gaseous butanol (BuOH), C atom (bonded to 2 H, O and C), isolated molecular species
functional: CCSD(T) with a fixed core hole on r2SCAN+rVV10 geometries
core-level C 1s binding-energy shift (relative to C bonded to 4 H in gaseous CH4): 1.25 eV

NH₂-terminated GaN(0001) with NH₃ replacing NH₂ on one in four of the top Ga atoms, C atom (in C5HF6O2, which has no bond to the surface; bonded to O and 2 C; one of 2 alike) of reacted hexafluoroacetylacetone (enol) (split into C5HF6O2 (with no bond to the surface) and H (on N)), θ = 0.95 nm⁻²
functional: HSE06 ΔSCF on r2SCAN+rVV10 geometries
remark: not checked against measurements; the slab has an unscreened polarization field; other products may be lower
core-level C 1s binding-energy shift (relative to C bonded to O and 2 C in gaseous Hhfac, a mean over 2 such atoms): -3.33 eV

pristine ruthenium (0001) substrate, C atom (in C6H18HfN3; bonded to 3 H and N; C-N 1.44 Å) of the adsorbed product of the step Hf(NMe2)4 → Hf(NMe2)3* + NMe2*, θ = 0.99 nm⁻²
functional: r2SCAN ΔSCF on r2SCAN+rVV10 geometries
remark: not checked against measurements; the product may have lower forms; the hole is probably overscreened in this small cell; a charge-transfer final state, so the main line may lie higher
core-level C 1s binding-energy shift (relative to C bonded to 3 H and N in gaseous Hf(NMe2)4, a mean over 8 such atoms, after adding the adsorbate-free surface's work function): -0.14 eV
final-state (screening) part of the C 1s shift (relative to C bonded to 3 H and N in gaseous Hf(NMe2)4, a mean over 8 such atoms, after adding the adsorbate-free surface's work function): -1.67 eV

α-cristobalite SiO₂(101) surface with 4.9 single silanol groups per nm², C atom (in C7H14HfN3; bonded to 3 H and N; one of 2 alike) of the adsorbed product of the step O-Hf(C5H5)(NMe2)2* + N2H4 → O-Hf(C5H5)(NMe2)(NHNH2)* + HNMe2 (earlier: HfCp(NMe2)3 binds at O-H and loses NMe2 as HNMe2), θ = 0.61 nm⁻²
functional: HSE06 ΔSCF on r2SCAN+rVV10 geometries
remark: not checked against measurements; the product may have lower forms
core-level C 1s binding-energy shift (relative to C bonded to 3 H and N in gaseous HfCp(NMe2)3): 0.40 eV

clean wurtzite ZnO(10-10), C atom (in CH3O; bonded to 3 H and O) of the adsorbed product of the step MeOH → OMe* + H* (MeOH dissociates at a bond to H), θ = 0.75 nm⁻²
functional: r2SCAN ΔSCF on r2SCAN+rVV10 geometries
remark: not checked against measurements; the product may have lower forms
core-level C 1s binding-energy shift (relative to C bonded to 3 H and O in gaseous MeOH): -1.64 eV
initial-state part of the C 1s shift (relative to C bonded to 3 H and O in gaseous MeOH): -0.02 eV
final-state (screening) part of the C 1s shift (relative to C bonded to 3 H and O in gaseous MeOH): -1.62 eV

bare monoclinic HfO2(-111), C atom (bonded to 3 F and C) of intact adsorbed CF3COOH, coverage 0.76 per nm²
functional: r2SCAN ΔSCF on r2SCAN+rVV10 geometries
remark: not checked against measurements; at best metastable, as a reacted form is lower; a bond of the surface opens
core-level C 1s binding-energy shift (relative to C bonded to 3 F and C in gaseous CF3COOH): -2.08 eV
initial-state part of the C 1s shift (relative to C bonded to 3 F and C in gaseous CF3COOH): -0.81 eV
final-state (screening) part of the C 1s shift (relative to C bonded to 3 F and C in gaseous CF3COOH): -1.27 eV

clean anatase TiO₂(101), C atom (in C4F6; bonded to 2 F and 2 C; one of 2 alike) of reacted hexafluorobutadiene (rearranged), θ = 0.86 nm⁻²
functional: r2SCAN ΔSCF on r2SCAN+rVV10 geometries
remark: not checked against measurements; other products may be lower
core-level C 1s binding-energy shift (relative to C bonded to 2 F and C in gaseous C4F6): 0.29 eV
initial-state part of the C 1s shift (relative to C bonded to 2 F and C in gaseous C4F6): 0.86 eV
final-state (screening) part of the C 1s shift (relative to C bonded to 2 F and C in gaseous C4F6): -0.57 eV

C (Fd-3m), Al on C's site next to S on C's site, charge +1, atom: C with 3 C at 1.52 to 1.54 Å and 1 S at 1.70 Å, 1.7 Å from the defect
functional: r2SCAN ΔSCF
remark: such values missed their lab check; one k-point can split like atoms by about 0.3 eV
core-level C 1s binding-energy shift (relative to the perfect crystal): 1.49 eV
initial-state part of the C 1s shift (relative to the perfect crystal): 1.70 eV
final-state (screening) part of the C 1s shift (relative to the perfect crystal): -0.21 eV